DFT results

formula	symmetry	system	theory	remark	result	measured
MgZnTe2	I-42d	-	r2SCAN meta-GGA	-	mean clamped-ion dielectric constant 6.210; direction-averaged n(0) 2.492; extraordinary minus ordinary refractive index 0.016	-
LaY₅Sc₂O₁₂	P1	-	GGA-PBEsol	-	mean clamped-ion dielectric constant 4.256; direction-averaged n(0) 2.063	-
Cd₄S₂SeTe	I4̄2m	-	GGA-PBEsol	doubtful	mean clamped-ion dielectric constant 7.743; direction-averaged n(0) 2.783	-
SrCoO₆Cl	P312	-	GGA-PBEsol	doubtful	mean clamped-ion dielectric constant 6.795; direction-averaged n(0) 2.607	-
Ag₂AlGaSe₂Te₂	C2	-	GGA-PBEsol	doubtful	mean clamped-ion dielectric constant 9.798; direction-averaged n(0) 3.130	-
MoWO₆	P4/n	-	GGA-PBEsol	doubtful	mean clamped-ion dielectric constant 7.753; direction-averaged n(0) 2.784	-
Ca6HfSe5S3	Fmm2	-	r2SCAN+D3(BJ)	-	mean clamped-ion dielectric constant 5.049; direction-averaged n(0) 2.247	-
MgCdZnTe₂Se	C2	-	GGA-PBEsol	doubtful	mean clamped-ion dielectric constant 7.391; direction-averaged n(0) 2.719	-
Cs₃Au₂I	P4/mmm	-	GGA-PBEsol	-	mean clamped-ion dielectric constant 4.826; direction-averaged n(0) 2.197; extraordinary minus ordinary refractive index 0.002	-
CdZrPbO₅	P1̄	-	GGA-PBEsol	doubtful	mean clamped-ion dielectric constant 6.051; direction-averaged n(0) 2.460	-
BaSrSn2S4	P2/m	on the lattice of BaSrSn2Se4	GGA-PBEsol	doubtful	mean clamped-ion dielectric constant 7.935; direction-averaged n(0) 2.817	-
LiCuInAlTeS₃	P1	-	GGA-PBEsol	doubtful	mean clamped-ion dielectric constant 7.194; direction-averaged n(0) 2.682	-
BaCa3O4	Pm-3m	-	r2SCAN meta-GGA	-	mean clamped-ion dielectric constant 3.657; direction-averaged n(0) 1.912; extraordinary minus ordinary refractive index 0.000	-
CaMg₂Se₃	Immm	-	GGA-PBEsol	-	mean clamped-ion dielectric constant 6.476; direction-averaged n(0) 2.545	-
Lu₂O₃	Pnma	-	GGA-PBEsol	-	mean clamped-ion dielectric constant 5.000; direction-averaged n(0) 2.236	Lu2O3 (Ia-3): electronic permittivity 4, refractive index 1.91 (ceramic)
Na₃InP₂	Ibam	-2% biaxial strain in the (001) plane	r2SCAN meta-GGA	-	mean clamped-ion dielectric constant 6.653; direction-averaged n(0) 2.579	-
MgPo	F-43m	-	DFT-LDA	doubtful	mean clamped-ion dielectric constant 7.132; direction-averaged n(0) 2.671	-
ScInGaAl3P6	P3	-	r2SCAN+D3(BJ)-ATM	-	mean clamped-ion dielectric constant 8.289; direction-averaged n(0) 2.879; extraordinary minus ordinary refractive index 0.035	-
SiCN2	Pmn21	-	AM05	-	mean clamped-ion dielectric constant 5.546; direction-averaged n(0) 2.355	-
Ca4Zn3HgAs4	P1	-	GGA-PBEsol	doubtful	mean clamped-ion dielectric constant 13.34; direction-averaged n(0) 3.653	-
CsPbBr₃	I4/mcm	-	r2SCAN meta-GGA	-	mean clamped-ion dielectric constant 4.032; direction-averaged n(0) 2.008	-
BeHgZnS₃	Imm2	-0.75% biaxial strain in the (100) plane	GGA-PBEsol	doubtful	mean clamped-ion dielectric constant 7.044; direction-averaged n(0) 2.654	-
Cs2KAu3Br6	C2/m	-	r2SCAN meta-GGA	-	mean clamped-ion dielectric constant 2.320; direction-averaged n(0) 1.523	-
Ga₃AlP₂As₂	P3m1	+2.4% uniaxial strain along [1-100], other dimensions held	GGA-PBEsol	doubtful	mean clamped-ion dielectric constant 11.22; direction-averaged n(0) 3.350	-